Calculated properties

I2* → 2 I* on Al/Rh-terminated RhAl(110) by harmonic transition-state theory on rev-vdW-DF2 (remark: this method missed its lab check on barriers; no saddle, as the path falls straight to the products; a reactant or product has no intact minimum) => log10 of the backward rate constant in s⁻¹ (300 °C, per site at unit coverages) 3.5
dissociation of adsorbed SiH₃CH₃ into adsorbed CH₃ and SiH₃ on the Si-terminated TaSi₂(101̄2) surface by harmonic transition-state theory on rev-vdW-DF2 (remark: this method missed its lab check on barriers; only an estimate, as no saddle converged; a reactant or product has no intact minimum; further bonds break past the saddle) => log10 of the backward rate constant in s⁻¹ (300 °C, per site at unit coverages) 0.2
surface reaction H₂O₂(ads) + Cl(ads) → OOH(ads) + HCl(ads) on Rh(111) by harmonic transition-state theory on rev-vdW-DF2 (remark: this method missed its lab check on barriers; a bond is so stretched that an adsorbate may be little more than its pieces; only an estimate, as no saddle converged) => log10 of the backward rate constant in s⁻¹ (300 °C, per site at unit coverages) 11.6
reaction Ru(EtCp)(dmpd)* → Ru(CH3C(CH)CHC(CH2)CH3)(EtCp)* + H* on Ru(0001), dmpd: 2,4-dimethylpentadienyl by harmonic transition-state theory on rev-vdW-DF2 (remark: this method missed its lab check on barriers) => log10 of the backward rate constant in s⁻¹ (300 °C, per site at unit coverages) -15.3, log10 of the reaction probability per collision from the gas (300 °C) 0.0
splitting of chemisorbed SiCl₂I₂ into adsorbed SiCl₂I and an iodine adatom on Si-terminated MoSi₂(112) with the tetragonal structure by harmonic transition-state theory on optB88-vdW//rev-vdW-DF2 (remark: the same calculation in rev-vdW-DF2 missed its lab check on barriers) => log10 of the backward rate constant in s⁻¹ (300 °C, per site at unit coverages) 1.0, log10 of the reaction probability per collision from the gas (300 °C) 0.0
C₂H₄(a) → CH₂CH(a) + H(a) on the Al-terminated (110) face of Al₃Ti by harmonic transition-state theory on RPBE//rev-vdW-DF2 => log10 of the backward rate constant in s⁻¹ (300 °C, per site at unit coverages) 8.8, log10 of the reaction probability per collision from the gas (300 °C) -11.7
reaction SiBr* + H* → HBr* + Si* on Si-terminated C54-TiSi2(111) by harmonic transition-state theory on r2SCAN+rVV10//rev-vdW-DF2 (remark: the same calculation in rev-vdW-DF2 missed its lab check on barriers; the surface itself rearranges; only an estimate, as no saddle converged) => log10 of the backward rate constant in s⁻¹ (300 °C, per site at unit coverages) 8.9
reaction AlH(CH₃)₂* + CuCl* → AlH(CH₃)₂Cl* + Cu* on the Al-terminated θ-CuAl₂(001) surface by harmonic transition-state theory on RPBE//rev-vdW-DF2 (remark: an adsorbate has partly split; the surface itself rearranges; no saddle, as the path falls straight to the products) => log10 of the backward rate constant in s⁻¹ (300 °C, per site at unit coverages) 7.9